Computed values

At the r2SCAN+rVV10 level, a wurtzite Zn0.67Mg0.33O(0001) film sandwiched between Hf-terminated HfN(111) electrodes under short-circuit conditions (8 cation planes thick, ordered alloy with zigzag chains of the rarer cation, rock-salt HfN strained to fit the film, single domain, at the interface that the polarization points away from) (remark: not checked against measurements; an interface reacted) shows a number of contacts from film O to electrode Hf, normalized by interface area of 33.0 per nm², a smallest interatomic separation between film-side O and electrode-side Hf of 2.11 Å, an average O(film)–Hf(electrode) contact distance of 2.14 Å, a number of contacts from film Mg to electrode Hf, normalized by interface area of 7.3 per nm², a smallest interatomic separation between film-side Mg and electrode-side Hf of 3.61 Å and an average Mg(film)–Hf(electrode) contact distance of 3.61 Å. At the r2SCAN+rVV10 level, a wurtzite ZnO(0001) film sandwiched between N-terminated HfN(111) electrodes under short-circuit conditions (8 cation planes thick, rock-salt HfN strained to fit the film, abrupt single-domain model, at the interface that the polarization points away from) (remark: not checked against measurements; an electrode reconstructed) shows a number of contacts from film O to electrode Hf, normalized by interface area of 11.1 per nm², a smallest interatomic separation between film-side O and electrode-side Hf of 2.12 Å, an average O(film)–Hf(electrode) contact distance of 2.12 Å, a number of contacts from film Zn to electrode Hf, normalized by interface area of 33.3 per nm², a smallest interatomic separation between film-side Zn and electrode-side Hf of 3.41 Å and an average Zn(film)–Hf(electrode) contact distance of 3.42 Å.